Calculated properties

Task: estimate the r²SCAN+rVV10 result for YPtSb in F-43m.
Answer: magnetic moment 0.00 Bohr magnetons per atom